Computed values

gaseous CS, name: carbon monosulfide by binary-encounter-Bethe (BEB) theory on Hartree-Fock orbitals with an ωB97M-V threshold (remark: not checked against measurements) -> Maxwellian EII rate coefficient at kT_e = 2 eV 1.3e-16 m³/s, Maxwellian EII rate coefficient at kT_e = 3 eV 1.2e-15 m³/s, Maxwellian EII rate coefficient at kT_e = 5 eV 7.9e-15 m³/s, Maxwellian EII rate coefficient at kT_e = 10 eV 4e-14 m³/s